- MgCdSn₂As₄ (space group #82): HSE06 computed least direct gap 0.84 eV
- InAl2P3 (space group Cmc21): HSE06 computed least direct gap 2.74 eV, density 3.28 g/cm³, energy above competing phases 4 meV/atom
- Ag2MgGeS4 (space group I-4): HSE06 computed least direct gap 2.46 eV, computed band gap with spin-orbit coupling 2.45 eV, density 4.05 g/cm³, energy above competing phases -14 meV/atom
- LiNbO3-type zinc metatitanate: HSE06 computed least direct gap 4.62 eV; vs expt.: ZnTiO3 (R-3): band gap = 3.1 eV